Simulation summary

G0W0@ωB97X-D3(BJ)//ωB97X-D3(BJ) predicts that gaseous RhCp(NMe3) (name: (cyclopentadienyl)(trimethylamine)rhodium) (remark: not checked against measurements) has a binding energy of occupied level 13, counted from the highest, with levels of like energy grouped of 12.4 eV, a binding energy of occupied level 14, counted from the highest, with levels of like energy grouped of 12.8 eV, a binding energy of occupied level 15, counted from the highest, with levels of like energy grouped of 13.1 eV, a binding energy of occupied level 16, counted from the highest, with levels of like energy grouped of 13.5 eV, a binding energy of occupied level 17, counted from the highest, with levels of like energy grouped of 13.9 eV and a binding energy of occupied level 18, counted from the highest, with levels of like energy grouped of 14.7 eV.
G0W0@ωB97X-D3(BJ)//ωB97X-D3(BJ) gives gaseous HfCl3(NEt2) (name: trichloro(diethylamido)hafnium) (remark: not checked against measurements) a binding energy of occupied level 13, counted from the highest, with levels of like energy grouped of 16.6 eV, a binding energy of occupied level 14, counted from the highest, with levels of like energy grouped of 17.0 eV, a binding energy of occupied level 15, counted from the highest, with levels of like energy grouped of 19.4 eV, a binding energy of occupied level 16, counted from the highest, with levels of like energy grouped of 21.5 eV, a binding energy of occupied level 17, counted from the highest, with levels of like energy grouped of 23.4 eV and a binding energy of occupied level 18, counted from the highest, with levels of like energy grouped of 24.4 eV.
G0W0@ωB97X-D3(BJ)//ωB97X-D3(BJ) predicts that gaseous Ru(EtCp)Me(CO) (name: carbonyl(ethylcyclopentadienyl)(methyl)ruthenium) (remark: not checked against measurements) has a binding energy of occupied level 13, counted from the highest, with levels of like energy grouped of 14.9 eV, a binding energy of occupied level 14, counted from the highest, with levels of like energy grouped of 15.0 eV, a binding energy of occupied level 15, counted from the highest, with levels of like energy grouped of 15.5 eV, a binding energy of occupied level 16, counted from the highest, with levels of like energy grouped of 17.1 eV, a binding energy of occupied level 17, counted from the highest, with levels of like energy grouped of 18.1 eV and a binding energy of occupied level 18, counted from the highest, with levels of like energy grouped of 18.4 eV.
G0W0@ωB97X-D3(BJ)//ωB97X-D3(BJ) gives gaseous WCl5(NiPr2) (name: pentachloro(diisopropylamido)tungsten) (remark: not checked against measurements) a binding energy of occupied level 13, counted from the highest, with levels of like energy grouped of 14.0 eV, a binding energy of occupied level 14, counted from the highest, with levels of like energy grouped of 14.2 eV, a binding energy of occupied level 15, counted from the highest, with levels of like energy grouped of 14.3 eV, a binding energy of occupied level 16, counted from the highest, with levels of like energy grouped of 14.6 eV, a binding energy of occupied level 17, counted from the highest, with levels of like energy grouped of 14.7 eV and a binding energy of occupied level 18, counted from the highest, with levels of like energy grouped of 15.6 eV.